{"compound": "SnMgCa2", "space_group": "Fm-3m", "method": "r²SCAN", "σ_abs/V for a small spherical nanoparticle in water at λ = 400–700 nm [μm²/μm³]": 15, "σ_abs/V for a small spherical nanoparticle in water at λ = 700–1350 nm [μm²/μm³]": 7.0}
{"compound": "Ti6GeTe2", "space_group": "P-62m", "method": "r²SCAN", "V/N [Å^3/atom]": 18.0}
{"compound": "FeCoAlB2", "space_group": "Amm2", "method": "r²SCAN", "smallest boron–boron separation d_min [Å]": 1.75, "nearest-neighbour bond length d(Fe–B) [Å]": 2.12, "nearest-neighbour bond length d(Co–B) [Å]": 2.14, "nearest-neighbour bond length d(Al–B) [Å]": 2.25}
{"compound": "ZnAg3Pd4", "space_group": "I4/mmm", "method": "r²SCAN", "nearest-neighbour bond length d(Pd–Ag) [Å]": 2.68, "nearest-neighbour bond length d(Pd–Zn) [Å]": 2.68}
{"compound": "GaBi3Se6", "space_group": "Cmc2_1", "method": "r2SCAN+rVV10", "per-atom electron population of the occupied Bi(6s) states": 2.0, "DOS-weighted average of E − E_VBM over occupied Bi 6s states [eV]": -10.13, "per-atom electron population of the occupied Bi(6p) states": 2.3, "per-atom electron population of the occupied Ga(4s) states": 1.0, "DOS-weighted average of E − E_VBM over occupied Ga 4s states [eV]": -7.25, "per-atom electron population of the occupied Ga(4p) states": 1.8}
{"compound": "V5Mg8O16", "space_group": "P1", "method": "r2SCAN+U", "stiffness coefficient c44 [GPa]": 89.5, "stiffness coefficient c55 [GPa]": 74.4, "stiffness coefficient c66 [GPa]": 92.1, "stiffness coefficient c14 [GPa]": -20.1, "stiffness coefficient c15 [GPa]": 0.2, "stiffness coefficient c16 [GPa]": 1.2}
{"compound": "NaMn6(P3O10)(P2O7)2", "space_group": "P21/m", "method": "HSE06", "maximum magnitude of the atomic-sphere moment μ(Mn) [μ_B]": 4.28}
{"compound": "SnGa2In2", "space_group": "C2/m", "method": "r²SCAN", "DOS at the Fermi level (SOC included) [per eV per atom]": 0.38}